Simulation summary

formula  symmetry  case  method  remark  calculated band gap Eg [eV]  experiment
ordered Al0.5Ga0.5N  P3m1, No. 156  uniaxial strain ε = +2.4% along [11-20]  GLLB-SC  -  3.84  -
TiNiCl6  P-31m, No. 162  -  HSE06  -  3.21  -
MoAs2  C2/m  +3.6% biaxial strain in the (001) plane  LDA  -  0.00  unstrained MoAs2 (C2/m): band gap = 0 eV (a metal, no gap)
YZrTiNi9  R3m  +1% biaxial strain in the (0001) plane  vdW-DF2  -  0.00  -
Sc3Cu2Cd  P4/mmm, No. 123  -  LDA  -  0.00  -
Sr2SnH8  C2/m  +1% biaxial strain in the (001) plane  r2SCAN  -  2.55  -
NiAgSn6  R-3, No. 148  -  r2SCAN  -  0.00  -
BaRhO6Br  P312, No. 149  -  HSE06  -  1.90  -
Cr2HfTaC2N2  C2/m, No. 12  -  HSE12s  -  0.00  -
NiTeMoO6  P21212, No. 18  -  evGW@r2SCAN  not the ground state  4.97  -
K3MgZn2Sb3O12  C2  -  HSE06  -  3.98  -
Sr2Zn2As3  C2/m, No. 12  -  HSE06  -  0.68  -
BaCoC2O6  R-3m, No. 166  ferromagnetic (10-10) planes stacked antiferromagnetically  HSE12s  doubtful: the cells may be in different spin or electronic states, so their differences needn't come from the stated change  6.00  -
C28H20N2O2S2  P21/c, No. 14  at a pressure of 1.5 GPa  SCC-DFTB+LJ (tight binding)  -  1.33  -
AlSn2NbO6  Amm2, No. 38  -  PBEsol  -  1.42  -
K2TeBrCl5  I4mm, No. 107  uniaxial strain ε = +2.4% along [100]  B3PW91  -  3.40  -
MoAlGe  I4mm, No. 107  -  HSE06  -  0.00  -
MgLa3Ru  Pm-3m, No. 221  +1% isotropic strain within the (001) plane  HSE06  -  0.00  -
Mg4LaAl3  P4/mmm, No. 123  -  revTPSS  -  0.00  -
Mg4Pt2Ag  R-3m  -0.8% biaxial strain in the (0001) plane  r2SCAN  -  0.00  -
Fe2Pd8Ir  C2/m, No. 12  -  PBEsol  -  0.00  -
YbPdAs  P-62m, No. 189  -  TASK  4f levels left out  0.00  -
Ba2CoPO6  Fm-3m, No. 225  spin-paired calculation  TASK  -  0.00  -
La2ScInO6  C2/m, No. 12  -  evGW0@r2SCAN  -  6.23  -